{"formula": "gaseous TaCl2Br", "case": "name: bromodichlorotantalum", "xc": "ωB97M-V without VV10//ωB97X-D3(BJ)", "remark": "a ground state's spin is unsure", "dipole moment [D]": 0.96}
{"formula": "Zr3Al2", "sg": "P42/mnm", "case": "r2SCAN structure", "xc": "r²SCAN + Boltzmann transport with a constant mean free path", "remark": "this method missed its lab check; so anisotropic that a polycrystal's value can lie far from the mean", "apparent carrier density from the size of the mean Hall coefficient at 295 K [×10²² cm⁻³]": 2.88, "Hall mobility at 295 K per nm of mean free path [cm²/(V s)]": 1.29}
{"formula": "neutral Zr atom interacting with a neutral Pd atom in vacuum", "case": "lowest state found, V(r)/(Z_1Z_2e²/4πε_0r)", "xc": "scalar-relativistic r²SCAN", "remark": "not checked against measurements", "screening function (0.7 Å apart)": 0.0239, "screening function (0.8 Å apart)": 0.0162, "screening function (0.9 Å apart)": 0.0107}
{"formula": "isolated neutral N–N atom pair", "case": "lowest-energy spin-unrestricted solution found", "xc": "scalar-relativistic r²SCAN", "expectation value of S² (0.25 Å apart)": 2.00, "expectation value of S² (0.3 Å apart)": 2.00, "expectation value of S² (0.35 Å apart)": 0.00, "expectation value of S² (0.4 Å apart)": 0.00, "expectation value of S² (0.45 Å apart)": 0.00, "expectation value of S² (0.5 Å apart)": 0.00}
{"formula": "zincblende BP", "sg": "F4̄3m", "case": "Feᵢ center", "xc": "DD-RSH-CAM", "remark": "a lower state may be missing; less sure for a partly filled d or f shell; a charge may not be stable; this method missed its lab check", "transition level above valence band (+2/+1) [eV]": 0.02, "transition level below conduction band (+2/+1) [eV]": 1.93}
{"formula": "a-InGaZnO (In:Ga:Zn = 4:1:1)", "case": "In atom (neighbours O at 2.09, 2.14, 2.23, 2.28 and 2.29 Å; H at 2.02 Å; nearest metal Zn at 3.14 Å; 2.02 Å from the defect) at an O vacancy holding one H (charge +1; as H on metal; the missing O was bonded to 3 In and 1 Ga; nearest metals In at 2.2 Å, In at 2.2 Å, In at 2.3 Å, Ga at 2.4 Å and In at 3.1 Å)", "xc": "r²SCAN ΔSCF", "remark": "not checked against measurements; a learned potential made the glass; without the cell's charged background, about 0.2 eV higher per unit of positive charge", "core-level In 3d binding-energy shift (relative to its element's mean in the defect-free film) [eV]": 0.14}
{"formula": "CoCp(CO)2 adsorbed on bare Rh(111)", "case": "1.01 intact molecules per nm²", "xc": "vdW-DF2", "remark": "the same calculation in r2SCAN+rVV10 missed its lab check; at best metastable, as a reacted form is lower in r2SCAN+rVV10", "adsorption energy (negative if bound) [eV]": -1.76}
{"formula": "reaction Mo((CH3)3CN)2Cl2* → Mo((CH3)3CN)Cl2* + (CH3)3CN* on Mo(110)", "xc": "r²SCAN+rVV10//rev-vdW-DF2", "remark": "the same calculation in rev-vdW-DF2 missed its lab check; the barrier may be far too high, as the path may not begin at the reactant's lowest pose; it probably has a faster way to split; further bonds break past the saddle", "activation barrier from the adsorbed reactant [eV]": 0.47, "energy of the transition state relative to the gas-phase reactant [eV]": -5.66}
{"formula": "cubic Al", "sg": "Fm3̄m", "case": "Ti_Al + B_i defect complex, supercell with 108 lattice sites", "xc": "RPBE on rescaled r²SCAN geometries", "remark": "not checked against measurements; takes r2SCAN's k-mesh correction, which is too large for this functional; the interaction reaches far, so further shells and periodic images may matter", "binding energy (of the most stable configuration found, positive if they attract) [eV]": 0.231}
{"formula": "beta-Si₃N₄", "case": "O_{N}-Oᵢ associate, charge 0, spin 1/2, on the N site with 3 Si at a mean 1.73 Å, about Cs symmetry, nucleus: N with 3 Si at 1.71 to 1.74 Å, 2.58 Å from the atom with the most spin", "xc": "HSE06", "principal ¹⁴N hyperfine value (smallest in size) [MHz]": -1.78, "principal ¹⁴N hyperfine value (middle in size) [MHz]": -1.83, "principal ¹⁴N hyperfine value (largest in size) [MHz]": 5.77, "core-polarization part of the isotropic ¹⁴N hyperfine coupling [MHz]": -2.36}
{"formula": "substrate-free ZrO₂ film with a thickness of 5 cation layers, cut parallel to the (011) plane of the polar Pca21 crystal", "case": "polar axis along c, clean surfaces", "xc": "r²SCAN+rVV10", "remark": "not checked against measurements; it may have no barrier to the lower form; only metastable", "mean bond length of O bound to 2 cations (at the polarization's negative face) [Å]": 2.01, "mean Bader charge of O bound to 2 cations (at the polarization's negative face) [e]": -1.24, "mean bond length of O bound to 3 cations (at the polarization's negative face) [Å]": 2.13, "mean Bader charge of O bound to 3 cations (at the polarization's negative face) [e]": -1.32}
{"formula": "MoF₃Cl₂⁺ → MoF₂Cl₂⁺ + F (gas phase)", "xc": "ωB97M-V//ωB97X-D3(BJ)", "remark": "not checked against measurements", "dissociation energy at 0 K [eV]": 3.03}
{"formula": "beta-PbF₂ (111)", "case": "cell area 1.35 nm²", "xc": "HSE06-D3(BJ)//r²SCAN+rVV10", "highest occupied level of the slab (relative to vacuum) [eV]": -7.22, "lowest unoccupied level of the slab (relative to vacuum) [eV]": -1.59}
{"formula": "the gas-phase reaction Si(OCH3)3(CH2CH2CH3) + SiF(OH)(OSiH3)2 → Si(OCH3)2(CH2CH2CH3)(OSiF(OSiH3)2) + CH3OH", "case": "second reactant: a molecular model of a silanol beside a fluoride; surface modeled: silica", "xc": "transition-state theory with Eckart tunneling on ωB97M-V//ωB97X-D3(BJ)", "remark": "not checked against measurements", "log10 of the rate constant in cm³ molecule⁻¹ s⁻¹ (100 °C, high-pressure limit)": -26.6, "log10 of the rate constant in cm³ molecule⁻¹ s⁻¹ (200 °C, high-pressure limit)": -24.9, "log10 of the rate constant in cm³ molecule⁻¹ s⁻¹ (300 °C, high-pressure limit)": -23.8, "log10 of the rate constant in cm³ molecule⁻¹ s⁻¹ (400 °C, high-pressure limit)": -22.9}
{"formula": "SiH(NMe2)3 adsorbed on bare α-quartz SiO2(0001), closed by siloxane bridges", "case": "0.70 intact molecules per nm²", "xc": "HSE06-D3//r²SCAN+rVV10", "remark": "not checked against measurements", "adsorption energy (negative if bound) [eV]": -0.64}
{"formula": "neutral Be atom interacting with a neutral Hf atom in vacuum", "case": "lowest electronic state found, relative to the separated-atom limit", "xc": "scalar-relativistic MP2", "remark": "not checked against measurements; lacks spin-orbit coupling, which matters here", "interaction energy (1.3 Å apart) [eV]": 9.465, "interaction energy (1.4 Å apart) [eV]": 6.408, "interaction energy (1.5 Å apart) [eV]": 4.412, "interaction energy (1.6 Å apart) [eV]": 3.038, "interaction energy (1.8 Å apart) [eV]": 1.404, "interaction energy (2 Å apart) [eV]": 0.344}